Computed values

KPmSe2 (No. 166) by r2SCAN+rVV10 -> NN Pm–Se separation 2.95 Å, NN K–Se separation 3.29 Å
Y2MgRu2 (No. 71) by r2SCAN meta-GGA -> Ru–Ru nearest-neighbor distance 2.45 Å, NN Mg–Ru separation 2.75 Å, NN Y–Ru separation 2.95 Å